r2SCAN meta-GGA predicts that a Ga atom (bonded to 4 O; 3.69 Å from the defect) at an O vacancy (charge 0; the missing O was bonded to 3 In and 1 Ga; nearest metals In at 1.5 Å, In at 2.1 Å, Ga at 2.5 Å, In at 2.8 Å and Ga at 3.5 Å) in amorphous InGaZnO4 (remark: not checked against measurements; a learned potential made the glass; with the core hole its sign may differ) has an initial-state Ga 1s binding-energy shift (relative to its element's mean in the defect-free film) of 0.04 eV and an initial-state Ga 1s binding-energy shift (relative to the same atom without the defect) of -0.04 eV.